{"formula": "trigonal Ta₂TiSiC₄", "sg": "P3m1", "case": "W_Ta (site 1 of 2), substituted fraction x = 1/8", "xc": "HSE", "remark": "doubtful: the cell isn't fully relaxed", "mean density of states in a window of roughly ±0.4 eV centred on E_F [states/eV per atom]": 0.319}
{"formula": "cubic Gd₂Ti₂O₇", "sg": "Fd3̄m", "case": "N_O (next to 4 Gd), substituted fraction x = 1/28", "xc": "r²SCAN", "remark": "doubtful", "substitutional energy [eV]": 6.08}
{"formula": "W3MoN4", "sg": "Pmn21", "xc": "GGA-PBEsol", "Debye temperature from elastic constants [K]": 537.7}
{"formula": "α-Ti₂O₃", "xc": "r²SCAN+rVV10", "mean density of states in a window of roughly ±0.4 eV centred on E_F [states/eV per atom]": 0.533}